Q: What does r2SCAN-D4//ωB97X-D3(BJ) give for the gas-phase dissociative electron attachment e⁻ + GeF4(NCMe) → GeF3(NCMe) + F⁻ (NCMe: acetonitrile) (remark: not checked against measurements)?
A: The 0 K thermochemical limit for the reaction is 1.85 eV.